- Eu(OH)3 in P-1: r²SCAN+rVV10 formation energy per atom -1.88 eV/atom [expt.: Eu(OH)3 (P63/m): formation enthalpy = -1332 kJ/mol (298 K)]